First-principles data

the Σ3 (441)/(225)[1-10] asymmetric tilt grain boundary in CsCl-type RuAl / RPBE (remark: not checked against measurements) / work of separation of the interface 3.35 J m⁻²
CsCl-type NiAl(110) / Cl (3.4 atoms/nm²) / CsCl-type NiAl(110) stack, listed from the bottom up, close-packed rows parallel / PBEsol (remark: the same calculation in r2SCAN missed its lab check; an idealized interface; a lower structure may exist) / smallest work of separation among the possible fracture planes 2.16 J m⁻²
the Σ39 (752)[-111] symmetric tilt grain boundary in bcc Ta / RPBE (remark: not checked against measurements) / work of separation of the interface 3.63 J m⁻²
the MnP-type NiSi(010) / 7 C atoms per nm² / MnP-type NiSi(010) junction, listed from the bottom up, close-packed rows parallel / r²SCAN (remark: this method missed its lab check; an idealized interface; a lower structure may exist) / smallest work of separation among the possible fracture planes 2.44 J m⁻²
(11-20) twin boundary in TaN with the WC structure / r²SCAN (remark: not checked against measurements) / work of separation of the interface 5.83 J m⁻²
Σ33 (714)/[11-2] symmetric tilt boundary of bcc-Mo / RPBE (remark: not checked against measurements) / work of separation of the interface 3.82 J m⁻²
Σ59 (7-13) symmetric [11-2] tilt boundary in fcc gold / RPBE (remark: not checked against measurements; a lower structure may exist) / work of separation of the interface 0.99 J m⁻²
Σ7 (321)[-111] symmetric tilt grain boundary in L12 Al3Sc / PBEsol (remark: not checked against measurements) / work of separation of the interface 2.24 J m⁻²
the Σ19 (331)[1-10] symmetric tilt grain boundary in diamond-cubic Ge / r²SCAN (remark: not checked against measurements; may not be converged) / work of separation of the interface 2.27 J m⁻²
the (21-34) twin boundary in WC-type WC / RPBE (remark: not checked against measurements; may not be converged) / work of separation of the interface 4.04 J m⁻²
Σ19 (331)[1-10] symmetric tilt grain boundary in diamond-cubic C / PBEsol (remark: not checked against measurements) / work of separation of the interface 8.72 J m⁻²
Σ27 (115)[1-10] symmetric tilt grain boundary in fcc Al / r²SCAN (remark: not checked against measurements) / work of separation of the interface 1.70 J m⁻²
Σ67 (337) CSL boundary with symmetric tilt about [1-10] in FCC silver / PBEsol (remark: not checked against measurements; a lower structure may exist; the work of separation may be too high; may not be converged; may depend on the cell's size) / work of separation of the interface 1.91 J m⁻²
the Σ9 (552)/(-1-12)[1-10] asymmetric tilt grain boundary in CsCl-type IrAl / RPBE (remark: not checked against measurements) / work of separation of the interface 2.57 J m⁻²
the Σ7 (321)[-111] symmetric tilt grain boundary in fluorite NiSi2 / RPBE (remark: not checked against measurements) / work of separation of the interface 1.32 J m⁻²
the Σ17 (334)[1-10] symmetric tilt grain boundary in CsCl-type RhAl / r²SCAN (remark: not checked against measurements; a lower structure may exist) / work of separation of the interface 3.11 J m⁻²
fcc Cu Σ13(431)[-111] STGB / r²SCAN (remark: not checked against measurements) / work of separation of the interface 2.81 J m⁻²
hcp Ru(10-10) / 6.9 N atoms nm⁻² / hcp Ru(10-10), listed from the bottom up, close-packed rows parallel / RPBE (remark: the same calculation in r2SCAN missed its lab check; an idealized interface) / smallest work of separation among the possible fracture planes 2.87 J m⁻²
the (210) twin boundary in C54 TiSi2, with a the shortest axis and c the longest / PBEsol (remark: not checked against measurements) / work of separation of the interface 2.99 J m⁻²
Σ21 (541)[-111] symmetric tilt grain boundary in bcc W / r²SCAN (remark: not checked against measurements) / work of separation of the interface 4.93 J m⁻²
Σ11 (554)/(-1-18)[1-10] asymmetric tilt grain boundary in bcc Nb / PBEsol (remark: not checked against measurements) / work of separation of the interface 4.01 J m⁻²
Σ15 (5-12)[11-2] symmetric tilt grain boundary in rock-salt TiN / r²SCAN (remark: not checked against measurements) / work of separation of the interface 2.24 J m⁻²
(10-15) twin boundary in MoP with the WC structure / RPBE (remark: not checked against measurements; a lower structure may exist) / work of separation of the interface 2.84 J m⁻²
the (-102) twin boundary in monoclinic ZrO2 / PBEsol (remark: not checked against measurements; the cut leaves faces that lie above the crystal's plain ones) / work of separation of the interface 2.44 J m⁻²